{"formula": "monoclinic AlSiS3", "sg": "#12", "xc": "rVV10", "theoretical density [g/cm3]": 2.389, "nearest-neighbor distance averaged over all atoms [Å]": 2.230, "cell parameter a [Å]": 13.23, "b lattice parameter [Å]": 3.440, "cell length c [Å]": 9.307, "lattice angle β of the conventional cell [°]": 97.14}
{"formula": "gamma′-Ni3Al", "sg": "#221", "case": "-1% [001] uniaxial strain", "xc": "DFT-r2SCAN", "magnetic moment [Bohr magnetons per atom]": 0.2, "measured": "unstrained Ni3Al (L12, Pm-3m): saturation moment per atom 0.0575 μB"}
{"formula": "La2PtNiZn4", "sg": "Amm2", "xc": "PBEsol+DMFT", "largest local d moment surviving at long times in the paramagnet [Bohr magnetons]": 0.032, "maximum short-time (τ = 0) d-shell moment [Bohr magnetons]": 0.929, "quasiparticle mass enhancement factor m*/mb": 1.041}
{"formula": "Rb2TeBr6", "sg": "I4/m", "xc": "DFT-PBEsol", "lowest zone-center optical phonon frequency (negative if imaginary) [cm^-1]": 19.22}
{"formula": "HfAuAl", "sg": "F-43m", "xc": "DFT-r2SCAN", "theoretical density [g/cm3]": 11.02, "nearest-neighbor distance averaged over all atoms [Å]": 2.701, "cell parameter a [Å]": 6.237, "average distance from the Hf site to its 4 nearest neighbors [Å]": 2.701}
{"formula": "trigonal Ru2SiGe3", "sg": "#156", "case": "in the Sn2SiGe3 lattice", "xc": "DFT-HSE06", "theoretical VBM–CBM gap [eV]": 0.0}
{"formula": "cubic Mg2AgSb", "sg": "#225", "xc": "DFT-r2SCAN", "theoretical density [g/cm3]": 5.437, "nearest-neighbor distance averaged over all atoms [Å]": 3.022, "cell parameter a [Å]": 6.979, "average distance from the Mg site to its 8 nearest neighbors [Å]": 3.022}
{"formula": "tetragonal Mg2AlSn", "sg": "#139", "xc": "DFT-PBEsol", "elastic constant C13 [GPa]": 40.50, "elastic constant C33 [GPa]": 85.14, "elastic constant C44 [GPa]": 19.12, "directionally averaged bare plasma frequency [eV]": 8.954, "intraband plasma energy for polarisation parallel to the basal plane [eV]": 9.402, "c-axis unscreened plasma energy [eV]": 7.983}
{"formula": "tetragonal AlPN2", "sg": "#115", "case": "in the AlBN2 lattice", "xc": "vdW-DF-C09", "theoretical VBM–CBM gap [eV]": 0.0}
{"formula": "rhombohedral MnAgF6", "sg": "#148", "xc": "CHGNet 0.3.0 (machine-learned potential)", "V/N [Å3/atom]": 14}
{"formula": "monoclinic NiAgCu2", "sg": "#10", "xc": "EAM (force field)", "modulus of rigidity (Hill average) [GPa]": 22.72, "E_Hill [GPa]": 63.93, "Poisson's ratio (Voigt–Reuss–Hill average)": 0.407, "longitudinal sound speed in the polycrystalline material [km/s]": 3.978, "transverse sound velocity vt of the polycrystalline aggregate [km/s]": 1.577, "elastic Debye temperature θD [K]": 224.3}
{"formula": "monoclinic AgBSe2", "sg": "#9", "case": "at 4 GPa", "xc": "DFT (LDA)", "V/N [Å3/atom]": 18}
{"formula": "orthorhombic Li4CuAsBrCl", "sg": "#44", "xc": "DFT-PBEsol", "V/N [Å3/atom]": 22}
{"formula": "Sc2AlSi2", "sg": "P4/mbm", "xc": "SG4", "V/N [Å3/atom]": 17}
{"formula": "monoclinic Ba2Mg2Te3Se", "sg": "#6", "xc": "DFT-PBEsol", "directional harmonic mean hole mass ⟨1/mh*⟩⁻¹ [mₑ]": 0.283, "modulus of rigidity (Hill average) [GPa]": 20.23, "E_Hill [GPa]": 52.03, "Γ-point frequency of the computational cell's topmost phonon branch [cm^-1]": 233.7, "BaMgTe2–BaMgSe2 mixing energy (R3m endmembers as reference) [meV atom⁻¹]": 7.289, "Poisson's ratio (Voigt–Reuss–Hill average)": 0.286}
{"formula": "HgCd4Se4Te", "sg": "Imm2", "xc": "DFT (LDA)", "incompressibility [GPa]": 54}
{"formula": "orthorhombic FrAgO2", "sg": "#63", "xc": "PBEsol+U", "elastic Debye temperature θD [K]": 149.7}
{"formula": "trigonal Pd4CuIn", "sg": "#156", "xc": "HSEsol", "remark": "doubtful", "maximum spin magnetic moment on a single atom [Bohr magnetons]": 0.448}
{"formula": "hexagonal TiB2", "case": "+2.4% isotropic strain within the (10-10) plane", "xc": "HSEsol", "remark": "without LO-TO splitting", "highest phonon wavenumber at q = 0 (without LO–TO splitting) [cm^-1]": 934}
{"formula": "trigonal PtPdNi2Si2", "sg": "#156", "xc": "SCAN", "ΔHf [eV/atom]": -0.5}
{"formula": "tetragonal Hf2Ge", "sg": "#140", "case": "ε = +4.5% along [100], all other strain components zero", "xc": "r²SCAN+SOC", "elastic strain energy [meV atom⁻¹]": 29.72, "σ (uniaxial, tension positive) [GPa]": 10.57}
{"formula": "tetragonal BiOI", "sg": "P4/nmm", "xc": "DD-r²SCANH", "theoretical lowest direct bandgap [eV]": 2.878, "measured": "smallest direct gap 1.94 eV (298 K, optical absorption)"}
{"formula": "trigonal Cd3Zn3S4Se2", "sg": "#156", "xc": "PET-MAD-S 1.6 (machine-learned potential)", "remark": "without LO-TO splitting", "highest phonon wavenumber at q = 0 (without LO–TO splitting) [cm^-1]": 337}
{"formula": "MgHf2Au3", "sg": "P4/mmm", "case": "at 2.5 GPa", "xc": "DFT-PBEsol", "remark": "without LO-TO splitting", "highest phonon wavenumber at q = 0 (without LO–TO splitting) [cm^-1]": 249}